| formula | system | functional | remark | result |
|---|---|---|---|---|
| α-cristobalite SiO<sub>2</sub>(101) surface with a single-silanol density of 4.9 nm⁻² | reaction O-H* + SiMe3(NHSiMe3) → O-SiMe3* + SiMe3(NH2) (first ligand exchange), A = 1.63 nm² per surface cell | RPBE//r2SCAN+rVV10 | r2SCAN+rVV10 missed its lab check on barriers | transition-state energy relative to the adsorbed state 0.97 eV; apparent activation energy (TS relative to the separated reactants) 1.23 eV; reverse reaction barrier relative to the adsorbed product state 1.35 eV; max(E<sub>j</sub> − E<sub>i</sub>) over all states i and later states j of the reaction path, including the desorbed state 1.23 eV |
| otherwise H-covered Si(001)-2×1, strained by −1.5% in its plane | reaction Cl* + H* → HCl(g) (recombinative desorption) with one atom from each of two neighbouring top atoms that aren't dimerised (SiH-Cl and SiH-H), 2.29 nm² cell | ωB97M-V//r2SCAN+rVV10 | r2SCAN+rVV10 missed its lab check on barriers; a lower path may exist | energy barrier 2.33 eV; reverse reaction barrier relative to the adsorbed product state 1.50 eV |